First-principles data

According to DFT (r2SCAN), tetragonal InTi2HfC in P4/mmm has a formation energy per atom of -0.63 eV/atom.

According to r²SCAN+SOC, hexagonal Al5CuAg4 in P-6m2 has a DOS near EF (about ±0.2 eV) of 0.213 states/eV per atom.

At the hybrid DFT (HSE06) level, cubic Mg3NAs in Pm-3m (fixed Mg3NSb cell) shows a calculated bandgap energy of 1.65 eV.

At the r²SCAN+D4+SOC level, tetragonal Cu2LiPSe4 in I-42m shows an electron effective mass m* of 0.85 mₑ.

At the DFT (LDA) level, rhombohedral RhKF6 in R-3 (5 GPa) shows a magnetic moment per atom of 0.25 Bohr magnetons per atom.

At the PBEsol+DMFT level, cubic In2Co6CN in Fm-3m shows a largest paramagnetic-state d-shell local moment at long times of 0.500 μB, a largest instantaneous d-shell magnetic moment of 1.492 μB and a mass enhancement m*/m of 1.989.

At the MACE-MPA-0 (machine-learned potential) level, rhombohedral ErCsTe2 in R-3m (remark: not the ground state) shows a B0 of 26 GPa.

At the TASK level, tetragonal ordered AlP0.6As0.4 in I-4m2 shows a harmonic mean of the directional hole effective masses of 0.357 mₑ.